DFT results

At the PBE level, Fe substituting for Mn in Mn2Co4TlGa (R-3m) (1 in 8) (remark: doubtful) shows a density of states within about 0.4 eV of the Fermi energy of 0.730 states/eV per atom and a spin polarization around the Fermi energy of 22.44 %.